First-principles data

BaPbTi₂O₆ [I4mm] was studied in G₀W₀@r2SCAN, before the exciton, where its calculated G0W0 band gap without excitonic effects equals 3.72 eV.

Within G₀W₀@r2SCAN, before the exciton, Se₈O₁₅ [C2] is found to have a calculated G0W0 band gap without excitonic effects of 2.54 eV.

Within G₀W₀@r2SCAN, before the exciton, MgZnO₂ [I4₁/amd] is found to have a calculated G0W0 band gap without excitonic effects of 4.45 eV.

TlIn5GaO9F3 [P1] was studied in G₀W₀@r2SCAN, before the exciton, where its calculated G0W0 band gap without excitonic effects equals 2.78 eV.

Within G₀W₀@r2SCAN, before the exciton, Fe₄C₁₃O₁₂S₄ [P-1] is found to have a calculated G0W0 band gap without excitonic effects of 4.22 eV.

beta-Li₅AlO₄ was studied in G₀W₀@r2SCAN, before the exciton, where its calculated G0W0 band gap without excitonic effects equals 8.40 eV.

Within G₀W₀@r2SCAN, before the exciton, LaTiTaO₆ [P-31m] is found to have a calculated G0W0 band gap without excitonic effects of 5.16 eV.

Na₂Li₈O₅ [I4/mmm] was studied in G₀W₀@r2SCAN, before the exciton, where its calculated G0W0 band gap without excitonic effects equals 7.52 eV.

Within G₀W₀@r2SCAN, before the exciton, Ba2Sr2O(O2)3 [Pmma] is found to have a calculated G0W0 band gap without excitonic effects of 5.42 eV.

Within G₀W₀@r2SCAN, before the exciton, Li₂WO₄ [R-3] is found to have a calculated G0W0 band gap without excitonic effects of 8.13 eV.

Within G₀W₀@r2SCAN, before the exciton, TiV2MoO10 [P21] is found to have a calculated G0W0 band gap without excitonic effects of 3.47 eV.

Hg₃CdSn₄(BO₃)₈ [R-3] was studied in G₀W₀@r2SCAN, before the exciton, where its calculated G0W0 band gap without excitonic effects equals 4.47 eV.